First-principles data

We ran transition-state theory on optB88-vdW//r2SCAN+rVV10 (no better than guessing on published processes) on the initial uptake of Mo(CO)6 with no inhibitor on amorphous Si3N4 with 4.3 NH2 and 4.3 NH per 100 Å² versus amorphous SiO2 with 4.1 OH per 100 Å² (precursor supplied at 10 Pa) (remark: r2SCAN+rVV10 missed its lab check on sticking probabilities; first steps on ideal surfaces, not a film's selectivity; one patch of a glass that a learned potential made; the slab has a lower form; this approach missed its lab check on selectivity) and found that its log10 of the uptake rate ratio of Si3N4 to SiO2 at 150 °C is -3.3, its log10 of the uptake rate ratio of Si3N4 to SiO2 at 250 °C is -2.6 and its log10 of the uptake rate ratio of Si3N4 to SiO2 at 350 °C is -2.2.
When the second intermediate in the aqueous cleavage of the Ge-H bond of GeH(SiH3)F-H (a cluster model of SiGe) by OH⁻ (3 further explicit waters, etchant at 1 mol/L, associative path; at this point: with the bond broken and a new group on the center) is calculated with ωB97M-V/SMD//B3LYP-D4, the IAO net charge q(Ge) of the central atom is 1.05 e, the IAO charge on the leaving H is -0.53 e and the Wiberg bond index of the newly formed Ge–O bond is 0.84.
We ran r2SCAN+rVV10 on a w-AlN(0001) capacitor with MoO2-terminated SrMoO3(001) electrodes under short-circuit boundary conditions (8 cation planes thick, cubic perovskite SrMoO3 strained to fit the film, single domain) (remark: not checked against measurements; an electrode reconstructed; an interface reacted) and found that its out-of-plane zero-field polarization of the structure at the film center, relative to the layered hexagonal phase is 131.2 μC cm⁻² and its ε_zz at the film center (relative to bulk at the same in-plane lattice) is -0.4 %.
We ran scalar-relativistic PBE0 on an isolated Cr⁰–Co⁰ atom pair (lowest potential curve found, separated-atom asymptote set to zero) (remark: not checked against measurements) and found that its E_int at R = 1.1 Å is 32.63 eV, its E_int at R = 1.2 Å is 18.53 eV, its E_int at R = 1.3 Å is 10.76 eV, its E_int at R = 1.4 Å is 6.588 eV, its E_int at R = 1.5 Å is 4.072 eV and its E_int at R = 1.6 Å is 2.689 eV.
When the gas-phase ion-pair formation e⁻ + Rh(C5Me5)(cod) → Rh(cod)⁺ + C5Me5⁻ + e⁻ (cod: 1,5-cyclooctadiene) is calculated with PBE0-D3(BJ)//ωB97X-D3(BJ) (remark: not checked against measurements), the E_th (thermochemical, 0 K) is 8.55 eV.
When a self-standing TiO2(010) film of 6 cationic layers derived from the bulk brookite structure (Miller indices referred to a 9.2 × 5.4 × 5.1 Å cell, clean surface) is calculated with r2SCAN+rVV10 (remark: not checked against measurements), the cation layer 1–2 spacing (surface layer = 1, avg. of both sides) is 2.692 angstrom, the cation layer 2–3 spacing (surface layer = 1, avg. of both sides) is 2.720 angstrom and the cation layer 3–4 spacing (surface layer = 1, avg. of both sides) is 2.719 angstrom.
We ran r2SCAN+rVV10 on the etch step HCl(g) → Cl (on 1 Zr) + H (on 1 O) (HCl splitting its H-Cl bond, starting over Zr and O) on hydroxylated monoclinic ZrO2(-111), with 4.5 bridging OH per nm² (computational cell spanning 1.33 nm² in the surface plane) (remark: not checked against measurements; no saddle was found) and found that its activation energy barrier with the start of the path taken as zero is 0.00 eV.
When the gas-phase dissociative ionization e⁻ + SiH3(StBu) → SiH3⁺ + StBu + 2 e⁻ is calculated with B2GP-PLYP-D3(BJ)//ωB97X-D3(BJ) (remark: not checked against measurements), the E_th (thermochemical, 0 K) is 11.58 eV.
We ran PBE0-D4//rev-vdW-DF2 on solid Ga(C6H15N)Br3 (C6H15N has SMILES CCN(CC)CC) (molecular crystal, space group Pna21, 4 formula units per primitive cell, hypothetical packing copied from the Al analogue, an ordered model of a disordered crystal) (remark: the same calculation in rev-vdW-DF2 missed its lab check on differences between like compounds) and found that its ΔE_sub (static, no vibrations) is 110.1 kJ mol⁻¹, its sublimation enthalpy at 298 K from the static energy with a −2RT correction is 105.2 kJ mol⁻¹ and its D4 dispersion contribution to the static sublimation energy is 95.6 kJ mol⁻¹.
When a trivalent silicon center bonded to two Si and one Ge near the boundary between nitrided SiO2 and Si0.75Ge0.25(110) biaxially strained to match silicon (0.6 Å into the Si0.75Ge0.25 from interface 1, total charge 0, reaction: Si• + H2 → Si-H + H) is calculated with RPBE + transition-state theory with a kT/h prefactor (remark: one path at one site in one model; the released atom ends up bonded, not free; the same calculation in HSE06 missed its lab check), the log10 of the forward rate constant (s⁻¹) from the ZPE-corrected barrier at 125 °C is 2.2, the log10 of the forward rate constant (s⁻¹) from the ZPE-corrected barrier at 400 °C is 6.8, the log10 of the backward rate constant in s⁻¹, including ZPE correction, at 125 °C is 5.9 and the log10 of the backward rate constant in s⁻¹, including ZPE correction, at 400 °C is 9.0.
When a Se_O center in ZnInGaO4 (indium gallium zinc oxide) (R3m) (ordered cell, site: O, coordination: 1 Ga + 3 Zn, defect charge: 0, directional avg.) is calculated with PBEsol (partly with r2SCAN force constants) + T-matrix and Boltzmann transport (remark: the same calculation in r2SCAN missed its lab check; the real, disordered material conducts heat much less well), the defect concentration n_d that lowers κ_L by 10% at 300 K is 2.6e+19 cm^-3 and the defect concentration n_d that lowers κ_L by 50% at 300 K is 8.2e+20 cm^-3.
We ran rev-vdW-DF2 on Ru in place of one Ni atom 3.3 Å below the Ni/Si-terminated NiSi(010) surface (axes b < a < c) (remark: this method missed its lab check on pure metals) and found that its incorporation energy of Ru in place of Ni with respect to crystalline Ru and ferromagnetic crystalline Ni is 0.11 eV and its energy of segregation from the corresponding site 5.0 Å deep to this site (negative if favorable) is -0.02 eV.